{"compound": "Ti5Pd intermetallic", "space_group": "Cmmm, No. 65", "system": "(100) surface plane, 6.6 Å thick layer", "method": "SG4", "remark": "doubtful: it includes the strain energy of another functional's geometry", "surface energy [J/m²]": 2.03}
{"compound": "MoNiAu2", "space_group": "P4mm", "system": "(110) surface, 5.8 Å film", "method": "HSE12", "remark": "doubtful: it includes the strain energy of another functional's geometry", "surface energy [J/m²]": 1.63}
{"compound": "Ti2Mo3", "space_group": "C2/m", "system": "(100) surface, 12.7 Å film", "method": "EAM (force field)", "surface energy [J/m²]": 1.69}
{"compound": "Cs2NbCl4I2(100)", "space_group": "I4/mmm, No. 139", "system": "7.7 Å thick layer", "method": "optB88-vdW", "remark": "doubtful: it includes the strain energy of another functional's geometry", "surface energy [J/m²]": 0.22}
{"compound": "molybdenum boron carbide (Mo2BC)", "space_group": "Cmcm, No. 63", "system": "(100) surface plane, 7.7 Å thick layer", "method": "HSE06", "remark": "doubtful: it includes the strain energy of another functional's geometry", "surface energy [J/m²]": 3.34}
{"compound": "MgCd2Se3", "space_group": "P-3m1", "system": "(11-20) surface, 7.9 Å film", "method": "r2SCAN", "surface energy [J/m²]": 0.59}
{"compound": "Ga4AlPSb4(100)", "space_group": "Imm2, No. 44", "system": "4.2 Å thick layer", "method": "rev-vdW-DF2", "remark": "doubtful: it includes the strain energy of another functional's geometry", "surface energy [J/m²]": 0.52}
{"compound": "ordered Hg0.4Zn0.6Te(100)", "space_group": "I-4m2, No. 119", "system": "4.4 Å thick layer", "method": "PET-OMAD-S+D3(BJ) (machine-learned potential)", "surface energy [J/m²]": 0.44}
{"compound": "lanthanum ruthenium silicide LaRuSi2", "space_group": "P2_1/m, No. 11", "system": "(010) surface plane, 10.2 Å thick layer", "method": "vdW-DF2", "remark": "doubtful: it includes the strain energy of another functional's geometry", "surface energy [J/m²]": 1.01}
{"compound": "TaNbIn intermetallic", "space_group": "I4mm, No. 107", "system": "(100) surface plane, 5.2 Å thick layer", "method": "PET-OMAD-S (machine-learned potential)", "surface energy [J/m²]": 2.15}
{"compound": "scandium bismuth sulfide ScBiS3", "space_group": "P2_1/m, No. 11", "system": "(100) surface plane, 12.2 Å thick layer", "method": "HSE06", "surface energy [J/m²]": 0.57}
{"compound": "cadmium zinc selenide CdZn2Se3", "space_group": "P31m, No. 157", "system": "(10-10) surface plane, 6.1 Å thick layer", "method": "Stillinger-Weber (force field)", "surface energy [J/m²]": 0.86}